Simulation summary

## TiPtBi (R-3m)
r2SCAN+rVV10 results
imaginary part of the dielectric constant due to interband transitions at 0.5 eV: 12
imaginary part of the dielectric constant due to interband transitions at 0.75 eV: 15
imaginary part of the dielectric constant due to interband transitions at 1 eV: 18
imaginary part of the dielectric constant due to interband transitions at 1.25 eV: 15
imaginary part of the dielectric constant due to interband transitions at 1.5 eV: 17
imaginary part of the dielectric constant due to interband transitions at 2 eV: 25